DFT results

Q: What does PBEsol on rescaled r2SCAN geometries give for cleavage through a sheet of Co on Al sites in the (111) plane of Al (Fm-3m, No. 225) (Co coverage 3.63 atoms nm⁻² or 1 per 4 primitive 1×1 cells, no net cell charge, cleavage through a 2.30 Å interlayer gap) (remark: not checked against measurements; may be of another magnetic state)?
A: The change in the rigid work of separation per Co atom (from the pure crystal's) is 0.72 eV, the peak traction (in rigid separation, estimated at r2SCAN's peak opening) is 15.5 GPa and the relative change in the peak traction (from the pure crystal's, estimated at r2SCAN's peak opening) is 27.5 %.